First-principles data

Within DFT (r2SCAN), Th2Pt2Sn intermetallic (space group #127) is found to have a total magnetic moment per atom of 0.00 μ_B/atom.